Simulation summary

According to LC-ωPBE-D3(BJ)/SMD//B3LYP-D4, the aqueous Si(OSiH3)2(OH)-NHSiH3 + HF + H3O⁺ reaction (Si–N cleavage, silicon oxynitride cluster model) (associative route in 1 M pre-associated etchant with 3 extra explicit solvent waters) (remark: this method missed its lab check; ωB97M-V's Si-N barriers are far below those from measured etch rates) has a Gibbs energy barrier at 25 °C (largest rise from the reactants or any minimum reached first) of 32.1 kJ/mol and a log10 of the Eyring rate per bond in s⁻¹ (25 °C, 1 mol/L of preassociated etchant) of 7.2.